DFT results

Ni3CaSr [P3m1]
functional: r2SCAN+rVV10
bulk elastic modulus: 44 GPa